Computed values

## Ti6N (P-31m)
r²SCAN+rVV10 results
remark: doubtful: it includes the strain energy of another functional's geometry
formation energy: -0.64 eV/atom